{"compound": "a-In–Ga–Zn–O with cation ratio In:Ga:Zn = 2:1:2", "system": "Zn atom (neighbours O at 1.98, 2.00 and 2.02 Å; H at 1.65 Å; nearest metal Ga at 2.94 Å; 1.65 Å from the defect) at an O vacancy holding one H (charge +1; as H on metal; the missing O was bonded to 1 Ga and 3 Zn; nearest metals Zn at 2.0 Å, Zn at 2.2 Å, Ga at 2.3 Å, Zn at 2.7 Å and Zn at 3.3 Å)", "method": "r²SCAN", "remark": "such values missed their lab check; a learned potential made the glass", "quadrupole coupling C_Q of ⁶⁷Zn [MHz]": -18.1, "field-gradient asymmetry η": 0.17}
{"compound": "reaction CF* → C* + F* on Ru(0001) precovered with 3.9 CN per nm²", "system": "1.02 nm² cell", "method": "harmonic transition-state theory on optB88-vdW//rev-vdW-DF2", "remark": "the same calculation in rev-vdW-DF2 missed its lab check on clean surfaces' barriers", "log10 of the forward rate constant in s⁻¹ (200 °C)": 0.9, "log10 of the forward rate constant in s⁻¹ (300 °C)": 3.0, "log10 of the forward rate constant in s⁻¹ (400 °C)": 4.5, "log10 of the backward rate constant in s⁻¹ (300 °C, per site at unit coverages)": 3.3}
{"compound": "F-terminated Si0.5Ge0.5(100)-(2×1) with one F per dimer atom", "system": "etch step (*Ge)(*Si)GeF2 + HF(g) → (*Si)GeF3 + *GeH (HF breaking the Ge-Ge back bond; once the site has reacted with 1 F2), at the Ge that starts bonded to F at 1.72, F at 1.78, Si at 2.40 and Ge at 2.43 Å, whose 2.43 Å bond breaks, 1.22 nm² cell", "method": "r2SCAN+rVV10", "remark": "its k-points omit Γ, so the gap may be too wide; one random arrangement of the alloy", "highest occupied level of the slab (before the step, relative to vacuum) [eV]": -7.05, "lowest unoccupied level of the slab (before the step, relative to vacuum) [eV]": -5.56}
{"compound": "rock salt AlN with Mg on 12.5% of the cation sites and Zr on 12.5% of the cation sites", "system": "stress-free, one quasi-random Al36Mg6Zr6N48 cell", "method": "r2SCAN+rVV10", "remark": "this method missed its lab check", "energy relative to the wurtzite phase [meV per formula unit]": 153.9}
{"compound": "the aqueous cleavage of the Ta-N bond of TaO(OH)2-NHTaO(OH)2 (a cluster model of the oxidised surface of a nitride of Ta) by acid hydrolysis with H3O⁺", "system": "3 further explicit waters, etchant at 1 mol/L, hydrolysis", "method": "LC-ωPBE-D3(BJ)/SMD//B3LYP-D4", "remark": "this method missed its lab check; the change with temperature is unreliable; the metal has fewer neighbors than in many solids, so may react far more easily than its film; the metal may hold too few waters; ωB97M-V's barriers on metals are below measured ones; forms with a further bridge, which can be much lower, were left out", "log10 of the Eyring rate per bond in s⁻¹ (80 °C, 1 mol/L of etchant)": 4.6, "log10 of the Eyring rate per bond in s⁻¹ (160 °C, 1 mol/L of etchant)": 6.0}
{"compound": "α-Al2O3", "space_group": "R-3c", "system": "Si on Al's site next to interstitial O, charge -1, C1 symmetry", "method": "HSE06 at r2SCAN's lattice", "mean distance from Si to 3 O neighbours (for the defect's Si, 80-site cell, one k-point) [Å]": 1.719, "mean distance from O to 3 Al neighbours (for the defect's O, 80-site cell, one k-point) [Å]": 1.893}
{"compound": "Ti5Si3 (pentatitanium trisilicide)", "space_group": "P6_3/mcm", "system": "S_i diffusion, at the highest saddle for diffusion in three dimensions, S next to 2 Si and 5 Ti, host Si displaced off the lattice sites", "method": "r²SCAN", "remark": "rough, from a coarse k-mesh", "relaxation volume [Å³]": 18.1}
{"compound": "antiferrodistortive strontium titanium oxide", "system": "Ti-site Co, net spin 3 μB at charge 0 and 4 μB at charge -1, in a metastable form at charge 0", "method": "HISS", "remark": "depends on the cell's size; may include a distortion of the host itself; such values missed their lab check", "effective phonon energy (charge 0, along the 0/-1 configuration coordinate) [meV]": 34, "relaxation energy (charge -1, from the geometry of charge 0) [eV]": 1.46, "Huang Rhys factor (charge -1, from the geometry of charge 0)": 38, "effective phonon energy (charge -1, along the 0/-1 configuration coordinate) [meV]": 33, "emission width at 0 K (electron capture at charge 0) [eV]": 0.59}